r2SCAN meta-GGA predicts that a (110) film of LiAl (about 11 Å thick, with Ag for the outermost Li) has a calculated electronic band gap of 0.00 eV.